Within B2GP-PLYP-D3(BJ)//ωB97X-D3(BJ), the gas-phase dissociative ionization e⁻ + CoO(OH)2 → CoO(OH) + OH⁺ + 2 e⁻ (remark: not checked against measurements; the double hybrid and the other functionals disagree) is found to have a thermochemical threshold E$_{th}$(0 K) of 14.26 eV.
the electron-induced loss of a singly charged chlorine cation from gas-phase GeCl$_3$(NH$_2$) leaving neutral GeCl$_2$(NH$_2$) and 2 free electrons was studied in CCSD(T)//ωB97X-D3(BJ) (remark: not checked against measurements), where its thermochemical threshold E$_{th}$(0 K) equals 16.81 eV.
the gas-phase dissociative ionization e⁻ + AlCl3(NMe3) → AlCl3⁺ + NMe3 + 2 e⁻ was studied in PBE0-D3(BJ)//ωB97X-D3(BJ) (remark: not checked against measurements), where its thermochemical threshold E$_{th}$(0 K) equals 13.06 eV.
Within B2GP-PLYP-D3(BJ)//ωB97X-D3(BJ), the gas-phase dissociative ionization e⁻ + C(OH) → C⁺ + OH + 2 e⁻ (remark: not checked against measurements) is found to have a thermochemical threshold E$_{th}$(0 K) of 16.77 eV.
electron-impact ion-pair formation from gas-phase CF$_3$CH$_2$OH yielding rearranged CF$_3$CH$_2$⁺ and the OH⁻ anion (parent molecule: 2,2,2-trifluoroethanol) was studied in CCSD(T)//ωB97X-D3(BJ) (remark: not checked against measurements), where its thermochemical threshold E$_{th}$(0 K) equals 11.27 eV.
the gas-phase dissociative electron attachment e⁻ + WO(NMe2) → W(NMe2) + O⁻ was studied in B2GP-PLYP-D3(BJ)//ωB97X-D3(BJ) (remark: not checked against measurements), where its thermochemical threshold E$_{th}$(0 K) equals 6.09 eV.
Within ωB97M-V//ωB97X-D3(BJ), the gas-phase dissociative electron attachment e⁻ + FeCpH(CO)2 → FeH(CO)2 + Cp⁻ (remark: not checked against measurements; the double hybrid and the other functionals disagree; a ground state's spin is unsure) is found to have a thermochemical threshold E$_{th}$(0 K) of 2.17 eV.
Within B2GP-PLYP-D3(BJ)//ωB97X-D3(BJ), the gas-phase dissociative electron attachment e⁻ + MoFCl2 → MoCl2⁻ + F (remark: not checked against measurements) is found to have a thermochemical threshold E$_{th}$(0 K) of 2.86 eV.
Within PBE0-D3(BJ)//ωB97X-D3(BJ), dissociative electron capture by gaseous Al(CF$_3$)$_3$ to form the Al(CF$_3$)$_2$⁻ anion and neutral CF$_3$ (remark: not checked against measurements) is found to have a thermochemical threshold E$_{th}$(0 K) of 0.53 eV.
the gas-phase dissociative ionization e⁻ + BEtCl → BCl + C2H5⁺ + 2 e⁻ was studied in CCSD(T)//ωB97X-D3(BJ) (remark: not checked against measurements), where its thermochemical threshold E$_{th}$(0 K) equals 10.57 eV.
the gas-phase dissociative ionization e⁻ + SiBr3I → SiBr2I⁺ + Br + 2 e⁻ was studied in ωB97M-V//ωB97X-D3(BJ) (remark: not checked against measurements), where its thermochemical threshold E$_{th}$(0 K) equals 11.10 eV.
Within ωB97M-V//ωB97X-D3(BJ), the gas-phase ion-pair formation e⁻ + Sb(SiH3)3 → Sb(SiH3)2⁻ + SiH3⁺ + e⁻ (remark: not checked against measurements) is found to have a thermochemical threshold E$_{th}$(0 K) of 8.49 eV.
the gas-phase dissociative electron attachment e⁻ + LaCl3(SMe2) → LaCl3⁻ + Me2S was studied in r²SCAN-D4//ωB97X-D3(BJ) (remark: not checked against measurements), where its thermochemical threshold E$_{th}$(0 K) equals -0.43 eV.
the gas-phase EI fragmentation CCl$_2$I$_2$ + e⁻ → [CCl$_2$I]⁺ + I + 2e⁻ was studied in PBE0-D3(BJ)//ωB97X-D3(BJ), where its thermochemical threshold E$_{th}$(0 K) equals 9.34 eV.
Within B2GP-PLYP-D3(BJ)//ωB97X-D3(BJ), the NbOF + F⁻ channel of DEA to gaseous NbOF$_2$ (remark: not checked against measurements) is found to have a thermochemical threshold E$_{th}$(0 K) of 3.03 eV.
the gas-phase EI fragmentation ScOCl + e⁻ → [ScCl]⁺ + O + 2e⁻ was studied in PBE0-D3(BJ)//ωB97X-D3(BJ) (remark: not checked against measurements), where its thermochemical threshold E$_{th}$(0 K) equals 13.37 eV.